Within r2SCAN, CaMgAg$_2$Ga$_2$ in P-3m1 is found to have an Im ε$_{inter}$ at ħω = 3 eV of 12 and an Im ε$_{inter}$ at ħω = 5 eV of 4.7.
Y$_3$MnCo$_8$ in R3m was studied in r2SCAN, where its plasma frequency equals 2.85 eV, its RMS Fermi velocity equals 2.44 ×10⁵ m/s, its λ × ρ$_0$ equals 17.8 ×10⁻¹⁶ Ω m², its ω$_p$,min equals 2.39 eV, its maximum plasma frequency equals 3.06 eV and its figure of merit ρλ along the optimal transport axis equals 15.4 ×10⁻¹⁶ Ω m².